Computed values

[r2SCAN meta-GGA] ordered PtGe0.25Si0.75 (Pm, #6), under biaxial strain of -3.6% in the (100) plane: largest Pt–ligand distance in the first coordination shell = 3.178 angstrom, ε⊥ (normal to the (100) plane) = 4.525 %
[DFT (PBEsol)] PtNi3GeSi3 (Pm, #6), pressure: 6 GPa: largest Pt–ligand distance in the first coordination shell = 2.772 angstrom, volume strain εV = -3.100 %
[r2SCAN meta-GGA] W2IrPt (Pmm2): largest Pt–ligand distance in the first coordination shell = 2.819 angstrom
[PBE+D3(BJ)] HfPtS4 (P2/m, #10), [100] axis strained uniaxially by +1.5%: largest Pt–ligand distance in the first coordination shell = 2.439 angstrom, average Poisson strain = -0.156 %
[DFT (PBE)] PtNiGe2 (Pmc21): largest Pt–ligand distance in the first coordination shell = 2.923 angstrom
[DFT (PBE)] MnP-type PtGe (Pnma), +1% uniaxial strain along [010]: largest Pt–ligand distance in the first coordination shell = 3.037 angstrom, average Poisson strain = -0.360 %
[DFT (PBEsol)] IrPt2NiSi4 (Pm, #6), under biaxial strain of +0.5% in the (010) plane: largest Pt–ligand distance in the first coordination shell = 2.907 angstrom, ε⊥ (normal to the (010) plane) = -0.630 %
[DFT (PBE)] Fe2Pt3Ni3 (Cmmm, #65), [010] axis strained uniaxially by +1.5%: largest Pt–ligand distance in the first coordination shell = 2.700 angstrom, average Poisson strain = -0.526 %
[DFT (PBEsol)] PtNiSi2 (Pmn2_1, #31), [010] axis strained uniaxially by +0.5%: largest Pt–ligand distance in the first coordination shell = 2.808 angstrom, average Poisson strain = -0.176 %
[DFT (PBE)] PtCuSn2 (Pnnm, #58), under biaxial strain of -3% in the (001) plane: largest Pt–ligand distance in the first coordination shell = 2.766 angstrom
[DFT (PBE)] Pt2GeSi (Pmc21), -2% biaxial strain in the (001) plane: largest Pt–ligand distance in the first coordination shell = 3.049 angstrom, ε⊥ (normal to the (001) plane) = 2.395 %
[DFT (PBEsol)] Pd3Ru2PtSi3 (Amm2, #38): largest Pt–ligand distance in the first coordination shell = 2.932 angstrom
[r2SCAN meta-GGA] ordered PtSi0.25Ge0.75 (Pm, #6), under biaxial strain of +3% in the (001) plane: largest Pt–ligand distance in the first coordination shell = 3.113 angstrom, ε⊥ (normal to the (001) plane) = -2.958 %
[DFT (PBE)] PtNi3Si4 (Pm, #6), [010] axis strained uniaxially by +3%: largest Pt–ligand distance in the first coordination shell = 2.802 angstrom, average Poisson strain = -1.146 %
[DFT (PBEsol)] PdPtSi2 (P2_1/m, #11), [010] axis strained uniaxially by -1.5%: largest Pt–ligand distance in the first coordination shell = 2.916 angstrom, average Poisson strain = 0.608 %
[DFT (PBE)] PtGe2 (Pnnm): largest Pt–ligand distance in the first coordination shell = 2.572 angstrom
[DFT (PBEsol)] Fe2CoPt (Cmcm, #63): largest Pt–ligand distance in the first coordination shell = 2.932 angstrom
[r2SCAN+D3(BJ)] ordered SnPtS3.5Se0.5 (Cm, #8), [100] axis strained uniaxially by -1.5%: largest Pt–ligand distance in the first coordination shell = 2.495 angstrom, average Poisson strain = 0.373 %
[r2SCAN meta-GGA] TiPtSiGe (Pmc2_1, #26), under biaxial strain of +4.5% in the (001) plane (remark: doubtful): largest Pt–ligand distance in the first coordination shell = 2.666 angstrom
[r2SCAN meta-GGA] CaPtGa (Pnma, #62), [100] axis strained uniaxially by +1%: largest Pt–ligand distance in the first coordination shell = 2.646 angstrom, average Poisson strain = -0.306 %
[DFT (PBEsol)] MnFePtNi (Pmmm, #47), under biaxial strain of -2.4% in the (001) plane: largest Pt–ligand distance in the first coordination shell = 2.596 angstrom, ε⊥ (normal to the (001) plane) = 2.343 %
[DFT (PBE)] FeCoPtNi (Pmmm), -1.6% biaxial strain in the (001) plane: largest Pt–ligand distance in the first coordination shell = 2.617 angstrom, ε⊥ (normal to the (001) plane) = 1.601 %
[r2SCAN meta-GGA] PtCuAl4 (Cmmm, #65), pressure: 3 GPa: largest Pt–ligand distance in the first coordination shell = 2.840 angstrom, volume strain εV = -2.368 %
[DFT (PBEsol)] MnFePtNi9 (Amm2, #38), under biaxial strain of +1.2% in the (001) plane: largest Pt–ligand distance in the first coordination shell = 2.557 angstrom, ε⊥ (normal to the (001) plane) = -0.839 %
[DFT (PBE)] ordered Zr0.5Ti0.5PtSi2 (Pm, #6), under biaxial strain of -0.75% in the (010) plane: largest Pt–ligand distance in the first coordination shell = 2.711 angstrom, ε⊥ (normal to the (010) plane) = 0.839 %
[DFT (PBE)] Ti4PtSi3 (Pm, #6), [001] axis strained uniaxially by +3%: largest Pt–ligand distance in the first coordination shell = 2.870 angstrom, average Poisson strain = -0.976 %
[DFT (PBEsol)] Fe2PtNi9 (Cmmm, #65), [100] axis strained uniaxially by +0.8%: largest Pt–ligand distance in the first coordination shell = 2.555 angstrom, average Poisson strain = -0.241 %
[DFT (PBE)] PtPd5Si3 (Amm2), +0.75% uniaxial strain along [001]: largest Pt–ligand distance in the first coordination shell = 2.480 angstrom, average Poisson strain = -0.313 %
[DFT (PBEsol)] RuPtPdNi (Pmmm): largest Pt–ligand distance in the first coordination shell = 2.667 angstrom
[PBE+D3(BJ)] Ta2Pt2SSe7 (Pm), +2.25% biaxial strain in the (001) plane: largest Pt–ligand distance in the first coordination shell = 3.109 angstrom, ε⊥ (normal to the (001) plane) = -2.153 %
[DFT (PBEsol)] Mn2PtNi5 (Pmmm, #47), [100] axis strained uniaxially by +2%: largest Pt–ligand distance in the first coordination shell = 2.590 angstrom, average Poisson strain = -0.676 %
[DFT (PBEsol)] Fe2CoPtNi4 (Pmm2, #25), [010] axis strained uniaxially by +1.5%: largest Pt–ligand distance in the first coordination shell = 2.579 angstrom, average Poisson strain = -0.504 %